Computed values

PET-OMAD, anharmonic (SCPH), on a structure that the potential relaxed and DFT didn't gives the hafnium osmium palladium antimonide Hf$_{2}$OsPdSb$_{2}$ (No. 115) (temperature: 300) a static ω$_{min}$ in the supercell (SCPH, ML potential, T = 300 K) of 45 1/cm, a lowest cell-doubling ω$_{static}$ (SCPH, 300 K, MLIP) of 50 1/cm, a lowest static optical phonon frequency at Γ, if that mode is polar (SCPH, ML potential, 300 K) of 102 1/cm, an anharmonicity metric σ$_{A}$ (MLFF-based SCPH, T = 300 K) of 0.16, a F$_{vib}$(300 K, SCPH, MLIP) of -35.2 meV/atom and a lowest temperature of dynamical stability from SCPH with an MLIP of 0.0 K.

PET-OMAD, anharmonic (SCPH) (on a structure that the potential relaxed and DFT didn't) predicts that the potassium fluoride KF$_{3}$ (No. 140) (temperature: 300) has a static ω$_{min}$ in the supercell (SCPH, ML potential, T = 300 K) of 21 1/cm, a lowest cell-doubling ω$_{static}$ (SCPH, 300 K, MLIP) of 28 1/cm, an anharmonicity metric σ$_{A}$ (MLFF-based SCPH, T = 300 K) of 0.37, a F$_{vib}$(300 K, SCPH, MLIP) of -16.8 meV/atom and a lowest temperature of dynamical stability from SCPH with an MLIP of 0.0 K.

PET-OMAD, anharmonic (SCPH) (on a structure that the potential relaxed and DFT didn't) gives the thallium cadmium tin telluride Tl$_{2}$CdSnTe$_{4}$ (No. 121) (temperature: 300) a static ω$_{min}$ in the supercell (SCPH, ML potential, T = 300 K) of 18 1/cm, a lowest cell-doubling ω$_{static}$ (SCPH, 300 K, MLIP) of 19 1/cm, a lowest static optical phonon frequency at Γ, if that mode is polar (SCPH, ML potential, 300 K) of 26 1/cm, an anharmonicity metric σ$_{A}$ (MLFF-based SCPH, T = 300 K) of 0.30, a F$_{vib}$(300 K, SCPH, MLIP) of -89.5 meV/atom and a lowest temperature of dynamical stability from SCPH with an MLIP of 0.0 K.

PET-OMAD, anharmonic (SCPH) (on a structure that the potential relaxed and DFT didn't) predicts that the thallium bromide TlBr (No. 194) (temperature: 300) has a static ω$_{min}$ in the supercell (SCPH, ML potential, T = 300 K) of 11 1/cm, a lowest cell-doubling ω$_{static}$ (SCPH, 300 K, MLIP) of 12 1/cm, an anharmonicity metric σ$_{A}$ (MLFF-based SCPH, T = 300 K) of 0.51, a F$_{vib}$(300 K, SCPH, MLIP) of -114.6 meV/atom and a lowest temperature of dynamical stability from SCPH with an MLIP of 0.0 K.